Crystal  Functional  Remark  Result
Hf<sub>22.7</sub>Al<sub>6.5</sub>Zr<sub>5.2</sub>O<sub>65.6</sub> glass  r2SCAN+rVV10  a learned potential made the glass  density 7.886 g/cc; elastic modulus 151 GPa; mean cation coordination number 6.09; avg. bond length 2.066 Å; formation energy E<sub>f</sub> -3.63 eV/atom
Ta<sub>15.6</sub>Ti<sub>12.5</sub>Bi<sub>3.1</sub>O<sub>68.8</sub> glass  r2SCAN+rVV10  a learned potential made the glass  density 6.600 g/cc; elastic modulus 95.5 GPa; mean cation coordination number 5.68; avg. bond length 1.998 Å; formation energy E<sub>f</sub> -3.00 eV/atom
Si<sub>22.4</sub>B<sub>8.2</sub>Al<sub>5</sub>O<sub>64.5</sub> glass  r2SCAN+rVV10  a learned potential made the glass  density 2.244 g/cc; elastic modulus 59.4 GPa; mean cation coordination number 3.76; avg. bond length 1.589 Å; formation energy E<sub>f</sub> -2.89 eV/atom
In<sub>2</sub>Ge<sub>2</sub>Sb<sub>3</sub>S<sub>3</sub> glass  r2SCAN+rVV10  a learned potential made the glass  density 5.242 g/cc; elastic modulus 39.6 GPa; mean coordination 3.39; avg. bond length 2.678 Å; formation energy E<sub>f</sub> -0.166 eV/atom
amorphous Si79B21 oxynitride with 45% N  r2SCAN+rVV10  a learned potential made the glass  density 2.555 g/cc; elastic modulus 127 GPa; mean cation coordination number 3.78; avg. bond length 1.640 Å; formation energy E<sub>f</sub> -1.93 eV/atom
Mg<sub>30.6</sub>Si<sub>16.5</sub>O<sub>31.8</sub>N<sub>21.2</sub> glass  a learned potential  -  density 2.869 g/cc; total atomic number density 85.93 atoms/nm³; mean cation coordination number 4.474
glassy 32.8Al2O3·29.1Y2O3·26.7SiO2·11.3TiO2  a learned potential  -  density 3.786 g/cc; total atomic number density 77.71 atoms/nm³; mean cation coordination number 5.187
Si<sub>36.5</sub>Y<sub>2.3</sub>O<sub>30.6</sub>N<sub>30.6</sub> glass  r2SCAN+rVV10  a learned potential made the glass  density 2.972 g/cc; elastic modulus 161 GPa; mean cation coordination number 4.16; avg. bond length 1.761 Å; formation energy E<sub>f</sub> -1.95 eV/atom
Si<sub>22.6</sub>Al<sub>10.7</sub>Y<sub>6.4</sub>O<sub>39.2</sub>N<sub>21.1</sub> glass  r2SCAN+rVV10  a learned potential made the glass  density 3.374 g/cc; elastic modulus 150 GPa; mean cation coordination number 4.49; avg. bond length 1.887 Å; formation energy E<sub>f</sub> -2.47 eV/atom
amorphous Ga26Ge12Te62  r2SCAN+rVV10  a learned potential made the glass  density 5.327 g/cc; elastic modulus 25.2 GPa; mean coordination 3.03; avg. bond length 2.669 Å; formation energy E<sub>f</sub> -0.176 eV/atom
amorphous As18S67.2Se14.8  a learned potential  -  density 2.738 g/cc; total atomic number density 35.31 atoms/nm³; mean coordination number ⟨r⟩ 2.178
germanium-antimony-tellurium glass (34 at.% Ge, 19 at.% Sb and 47 at.% Te)  r2SCAN+rVV10  a learned potential made the glass  density 5.649 g/cc; elastic modulus 27.7 GPa; mean coordination 2.97; avg. bond length 2.751 Å; formation energy E<sub>f</sub> 0.0635 eV/atom